With r2SCAN meta-GGA, we obtain for the (21-31) twin in hcp Ru with Mg atoms at the boundary (substituting for Ru, 1.07 solute atoms per nm²) a shortest magnesium-ruthenium distance of 2.65 Å, a q_Bader(Mg solute) of 1.59 e and an extra boundary-normal displacement of the grains compared with the clean boundary (positive = expansion) of 0.04 Å.